Computed values

crystal, symmetry, system, functional, remark, formation energy ΔE_f with the Fermi level at the center of the bandgap [eV]
scheelite-type WBaO4, "I41/a, tetragonal", "substitutional Sm impurity at the Ba site, growth conditions giving the lowest defect formation energy", r²SCAN with HSE06 band edges, further charges may be stable, -0.59
ZnTaO3F, P-1, "W on Ta's site, in the growth that favours it most", r²SCAN with HSE06 band edges, -, -0.40
V2O3(SeO3)2, P21/c, "Mn on V's site, site 4e at 0.04 0.17 0.43, in the growth that favours it most", r²SCAN+rVV10 with HSE06 band edges, further charges may be stable, 2.01
trigonal BaGe4O9, "P321, trigonal", "Ba self-interstitial, growth conditions giving the lowest defect formation energy", r²SCAN with HSE06 band edges, -, 1.19
Li2HfO3, C2/c, "F on O's site, site 8f at 0.23 0.42 0.51, in the growth that favours it most", r²SCAN with HSE06 band edges, further charges may be stable, -0.81
monoclinic AlNbO4, C2/m, "W on Nb's site, in the growth that favours it most", r²SCAN with HSE06 band edges, -, -0.41
monoclinic NbLuO4, "P2/c, monoclinic", "substitutional Cl impurity at the O site, 4g site at (0.25, 0.07, 0.59), under growth conditions most favorable to the defect", r²SCAN with HSE06 band edges, further charges may be stable, 1.00
monoclinic GaLiSi2O6, "C2/c, monoclinic", "substitutional Mg impurity at the Ga site, growth conditions giving the lowest defect formation energy", r²SCAN with HSE06 band edges, "further charges may be stable; The perfect crystal gains by a distortion that a defect or a carrier set off in another calculation, so it is probably unstable at 0 K, and these numbers are for the undistorted form", -0.15
spinel Mg2GeO4, -, "substitutional Li impurity at the Mg site, growth conditions giving the lowest defect formation energy", r²SCAN with HSE06 band edges, further charges may be stable, 0.64
Ba3Y2O6, I4/mmm, "Cl on O's site, site 4e at 0 0 0.3, in the growth that favours it most", r²SCAN with HSE06 band edges, further charges may be stable, -0.21
hexagonal MoMgN2, "P63/mmc, hexagonal", "substitutional Re impurity at the Mo site, growth conditions giving the lowest defect formation energy", r²SCAN with HSE06 band edges, -, 0.55
tetragonal Au2Sr4BaO8, "I4/mmm, tetragonal", "substitutional K impurity at the Ba site, growth conditions giving the lowest defect formation energy", r²SCAN with HSE06 band edges, further charges may be stable, 0.22
BaBi2B4O10, P21/c, "Pb on Bi's site, site 4e at 0.27 0.65 0.63, in the growth that favours it most", r²SCAN with HSE06 band edges, -, -0.16
triclinic TiZr3Pb4O12, "P1, triclinic", "substitutional Nb impurity at the Zr site, 1a (0.14, 0.69, 0.37), allowed μ_i giving the lowest defect ΔH_f", r²SCAN with HSE06 band edges, -, -0.47
melilite-type MgBa2Ge2O7, -, "substitutional Ni impurity at the Mg site, growth conditions giving the lowest defect formation energy", r²SCAN with HSE06 band edges, -, 0.48
monoclinic V2Ca2O7, "C2/m, monoclinic", "Ca self-interstitial, growth conditions giving the lowest defect formation energy", r²SCAN with HSE06 band edges, -, 0.07
orthorhombic Nb2BaO4, "Pbcm, orthorhombic", "substitutional S impurity at the O site, defect at 4d (0.48, 0.65, 0.25), synthesis conditions under which it forms most readily", r²SCAN with HSE06 band edges, -, 0.58
PbTi3O7, P21/m, "Mn on Ti's site, site 2e at 0.55 0.25 0.9, in the growth that favours it most", r²SCAN with HSE06 band edges, further charges may be stable, 0.25
hexagonal Sc2Se3O9, "P63/m, hexagonal", "substitutional Hf impurity at the Sc site, growth conditions giving the lowest defect formation energy", r²SCAN with HSE06 band edges, -, 0.81
monoclinic Nb2SrO6, "P21/c, monoclinic", "substitutional Mn impurity at the Nb site, Wyckoff site 4e at 0.01, 0.53, 0.14, growth conditions giving the lowest defect formation energy", r²SCAN with HSE06 band edges, -, 1.04
orthorhombic Ga2ZnO4, "Imma, orthorhombic", "Zn self-interstitial, growth conditions giving the lowest defect formation energy", r²SCAN with HSE06 band edges, further charges may be stable, 1.30
Ba2ZnO3, C2/c, "interstitial H, in the growth that favours it most", r²SCAN with HSE06 band edges, -, 0.86
rhombohedral CdMgO2, "R-3m, rhombohedral", "vacancy on the O sublattice, growth conditions giving the lowest defect formation energy", r²SCAN with HSE06 band edges, further charges may be stable, 0.21
Lu2WO6, P212121, "interstitial Lu, in the growth that favours it most", r²SCAN with HSE06 band edges, further charges may be stable, 0.08
tetragonal TiMg2O4, -, "substitutional Sm impurity at the Mg site, Wyckoff position 4c at (0.25, 0.25, 0.38), growth conditions giving the defect its lowest formation energy", r²SCAN with HSE06 band edges, further charges may be stable, -0.36
orthorhombic Bi3B5O12, "Pnma, orthorhombic", "substitutional Ge impurity at the B site, Wyckoff position 4c at (0.2, 0.25, 0.99), growth conditions giving the defect its lowest formation energy", r²SCAN+rVV10 with HSE06 band edges, further charges may be stable, 0.70
orthorhombic Li2GeO3, "Cmc21, orthorhombic", "Ge self-interstitial, growth conditions giving the lowest defect formation energy", r²SCAN with HSE06 band edges, further charges may be stable, 2.53
pseudobrookite-type TiAl2O5, -, "substitutional Nb impurity at the Ti site, growth conditions giving the lowest defect formation energy", r²SCAN with HSE06 band edges, further charges may be stable, -0.64
double perovskite TaYBa2O6, "Fm-3m, cubic", "substitutional La impurity at the Ba site, growth conditions giving the lowest defect formation energy", r²SCAN with HSE06 band edges, "further charges may be stable; The perfect crystal gains by a distortion that a defect or a carrier set off in another calculation, so it is probably unstable at 0 K, and these numbers are for the undistorted form", -0.94
Ga2GeO5, Cmcm, "Mg on Ga's site, in the growth that favours it most", r²SCAN with HSE06 band edges, further charges may be stable, 0.80
wolframite-type TaScO4, -, "substitutional Cl impurity at the O site, 4g site at (0.24, 0.12, 0.59), under growth conditions most favorable to the defect", r²SCAN with HSE06 band edges, further charges may be stable, 0.73
monoclinic ReNa3Rb2O6, "C2/m, monoclinic", "substitutional F impurity at the O site, 4i site, fractional coordinates 0.3, 0, 0.67, growth regime where this defect forms most readily", r²SCAN with HSE06 band edges, further charges may be stable, -0.35